DFT results

Crystal & Case & Method & Remark & Quadrupole coupling C_Q of ¹⁷O [MHz] & Field-gradient asymmetry η \\
\hline
amorphous-phase InGaZnO$_{4}$ & O atom (bonded to 1 In, 1 Ga and 2 Zn; to 1 Ga and 2 Zn without the defect; 3.64 Å from the defect) at an O vacancy holding one H (charge -1; as H on metal; the missing O was bonded to 3 In and 1 Zn; nearest metals Zn at 1.7 Å, In at 2.0 Å, In at 2.3 Å, In at 2.3 Å and Zn at 3.0 Å) & r2SCAN & such values missed their lab check; a learned potential made the glass; it may ionize in a larger cell; metals trap two of the electrons, and in HSE06 such forms are almost never as stable as charge +1; the sign means little, as η is near 1 & 1.41 & 0.91 \\